First-principles data

## Rh(acac)(cod) adsorbed on Rh(111), acac: acetylacetonate, cod: 1,5-cyclooctadiene
rev-vdW-DF2 results
longest Rh-C bond length within the adsorbate: 2.15 Å